Simulation summary

formula; symmetry; theory; remark; result
ordered Zr0.5Ti0.5Si0.75Ge0.25Te; Fmm2; GGA-PBEsol; -; "polycrystalline longitudinal sound velocity 4.906 km/s; polycrystalline transverse sound velocity 2.994 km/s; Debye temperature Θ_D from the average sound velocity 364.3 K"
Li2MgCoN2; R3m; GGA-PBEsol; "not the ground state; doubtful: it relaxed to a cell whose proportions differ from the given one's by over 8%"; "polycrystalline longitudinal sound velocity 7.687 km/s; polycrystalline transverse sound velocity 4.638 km/s; Debye temperature Θ_D from the average sound velocity 725.9 K"
CsRbNiCl5; Imm2; GGA-PBEsol; -; "polycrystalline longitudinal sound velocity 2.600 km/s; polycrystalline transverse sound velocity 1.423 km/s; Debye temperature Θ_D from the average sound velocity 152.2 K; directionally averaged hole effective mass (harmonic mean) 1.801 m₀"
pyrochlore iridate Y2Ir2O7; -; SevenNet-l3i5 (machine-learned potential); -; "polycrystalline longitudinal sound velocity 5.927 km/s; polycrystalline transverse sound velocity 3.002 km/s; Debye temperature Θ_D from the average sound velocity 434.0 K"